DFT results

| crystal | theory | remark | result |
|---|---|---|---|
| HgI2 on ZrS3 | r2SCAN+rVV10 | - | binding energy 10.78 meV/Å²; spacing 3.549 Å; interface dipole 0.004 eV |
| monolayer ZrSeS stacked on monolayer WS2 | r2SCAN+rVV10 | - | binding energy 15.65 meV/Å²; spacing 3.355 Å; interface dipole 0.069 eV |
| monolayer GaSe stacked on monolayer MgAl2S4 | r2SCAN+rVV10 | - | binding energy 12.06 meV/Å²; spacing 3.617 Å; interface dipole 0.047 eV |
| monolayer WSi2N4 stacked on monolayer TiNBr | r2SCAN+rVV10 | unreliable, as it has next to no gap | binding energy 15.96 meV/Å²; spacing 3.324 Å; interface dipole -0.515 eV |
| monolayer Mo0.75W0.25Se2 stacked on monolayer ZrNBr | r2SCAN+rVV10 | - | binding energy 15.10 meV/Å²; spacing 3.55 Å; interface dipole 0.097 eV |
| monolayer SnS2 stacked on monolayer ZrNCl | r2SCAN+rVV10 | - | binding energy 12.27 meV/Å²; spacing 3.399 Å; interface dipole 0.031 eV |
| monolayer ZrNBr stacked on monolayer Bi2Te3 | r2SCAN+rVV10 | - | binding energy 12.97 meV/Å²; spacing 3.606 Å; interface dipole -0.071 eV |
| monolayer HfSSe stacked on monolayer SnS2 | r2SCAN+rVV10 | - | binding energy 13.06 meV/Å²; spacing 3.445 Å; interface dipole 0.036 eV |
| monolayer In2Se3-tet stacked on monolayer arsenene | r2SCAN+rVV10 | - | binding energy 11.80 meV/Å²; spacing 3.616 Å; interface dipole 0.004 eV |
| monolayer WTe2 stacked on monolayer WSSe | r2SCAN+rVV10 | - | binding energy 17.54 meV/Å²; spacing 3.756 Å; interface dipole -0.004 eV |
| monolayer HfSeS stacked on monolayer HfSSe | r2SCAN+rVV10 | - | binding energy 13.72 meV/Å²; spacing 3.398 Å; interface dipole -0.005 eV |
| monolayer Mo0.5W0.5Te2 stacked on monolayer BiOI | r2SCAN+rVV10 | unreliable, as it has next to no gap | binding energy 13.89 meV/Å²; spacing 3.853 Å |
| monolayer PtSeS stacked on monolayer ZrS2 | r2SCAN+rVV10 | - | binding energy 14.40 meV/Å²; spacing 3.248 Å; interface dipole -0.022 eV |
| monolayer WSSe stacked on monolayer TeO2 | r2SCAN+rVV10 | - | binding energy 16.46 meV/Å²; spacing 3.191 Å; interface dipole 0.04 eV |
| monolayer HfSeS stacked on monolayer WTeSe | r2SCAN+rVV10 | - | binding energy 15.52 meV/Å²; spacing 3.437 Å; interface dipole 0.046 eV |
| monolayer MoTeSe stacked on monolayer WSSe | r2SCAN+rVV10 | - | binding energy 17.61 meV/Å²; spacing 3.534 Å; interface dipole 0.063 eV |